Calculated properties

At the LAK level, KLiNb2O6 (space group R3m) shows a theoretical Eg (direct) of 2.364 eV. At the SevenNet-l3i5 (machine-learned potential) level, ZnMgSi₂O₆ (space group C2/c) shows a formation energy of -2.5 eV/atom.